* substrate-free Hf$_{0.5}$Zr$_{0.5}$O$_2$ film 12 cation layers thick, cut parallel to the (110) plane of the tetragonal P42/nmc crystal, indexed on a 3.6 × 3.6 × 5.2 Å cell, Hf and Zr in alternate planes, bare: r2SCAN+rVV10 (remark: not checked against measurements; it may have no barrier to the lower form; only metastable) E − E$_{min}$ (E$_{min}$: lowest energy found for this film) 99 meV per cation, magnitude of the vacuum-level step across the film 0.01 eV